When Li5CuFeCl8 in Immm is calculated with r2SCAN+U, the average volume per atom is 18 A^3/atom.
We ran r2SCAN+U on Rb₂NiVCl₆ in Fm3̄m, #225 and found that its average volume per atom is 24 A^3/atom.
We ran r²SCAN on TiFeH₆ in F4̄3m, #216 and found that its average volume per atom is 6 A^3/atom.
When TlFe(SO4)2 in R-3 is calculated with r²SCAN, the average volume per atom is 14 A^3/atom.
We ran r²SCAN on Y₂CI in P6₃/mmc, #194 and found that its average volume per atom is 23 A^3/atom.
We ran r2SCAN+rVV10 on Te₂Cl in C2/m, #12 and found that its average volume per atom is 32 A^3/atom.
We ran r²SCAN on Fe2Sc2F13 in P-4 and found that its average volume per atom is 14 A^3/atom.
We ran vdW-DF-cx on SrCaSeS in P4mm and found that its average volume per atom is 26 A^3/atom.